First-principles data

compound; symmetry; system; functional; energy of formation [eV]
LiBa3AlSb2Se2; P2/m; neutral Se vacancy, Se-rich; DFT (r2SCAN); 4.83
HfHgSe2; P-3m1; neutral Se vacancy defect, Se-rich conditions; r²SCAN+rVV10; 3.73
Ir8K24O33; Amm2; neutral O vacancy defect, O-rich conditions; DFT (r2SCAN); 0.58
ZnMgSr3As2Se2; R3m; neutral Se vacancy defect, Se-rich conditions; r²SCAN+rVV10; 5.18
CsCaAu2As2; P-3m1; neutral Ca vacancy, Ca-rich; DFT (r2SCAN); 4.63
HgAg2GeTe3Se; Cm; neutral Ag vacancy defect, Ag-rich conditions; r²SCAN+rVV10; 0.16
NaLiCuP; Pmn21; neutral Cu vacancy, Cu-rich; DFT (r2SCAN); 1.03
NiBaLi2K2As2S2; Pmma; neutral S vacancy defect, S-rich conditions; DFT (r2SCAN); 5.02